crystal & space group & system & functional & remark & surface energy γ [J m⁻²] \\
\hline
trigonal CoNiCu$_{4}$ intermetallic & P3m1 & (11$\bar{2}$0) face, 5.0 Å thin film & PET-OMat-S (machine-learned potential) & - & 1.92 \\
tetragonal Sc$_{3}$HfCu$_{2}$ intermetallic & P4mm & (110) face, 6.7 Å thin film & SevenNet-l3i5 (machine-learned potential) & - & 1.00 \\
tetragonal iron aluminum silicide Fe$_{5}$AlSi$_{4}$(101) surface & P4/mmm & 5.4 Å thin film & PBEsol+SOC & - & 3.16 \\
YScAu2Ga2 & P-3m1 & (11-20) surface, 6.6 Å film & r²SCAN+SOC & - & 1.58 \\
tetragonal NbIr intermetallic & P4/mmm & (101) face, 6.9 Å thin film & r²SCAN+SOC & doubtful: it includes the strain energy of another functional's geometry & 2.53 \\
tetragonal Mg$_{4}$AgGa$_{5}$ intermetallic & P4/mmm & (101) face, 11.9 Å thin film & PBEsol & doubtful: the cells may differ in a second way, such as a distortion that only some of them made, so their differences needn't come from the stated change & 0.82 \\
Y3Cu4Zn2 & C2/m & (110) surface, 11.6 Å film & LDA & doubtful: it includes the strain energy of another functional's geometry & 1.48 \\
trigonal MgSc$_{2}$Pd$_{3}$ intermetallic & P$\bar{3}$m1 & (10$\bar{1}$0) face, 4.0 Å thin film & PBEsol & - & 1.50 \\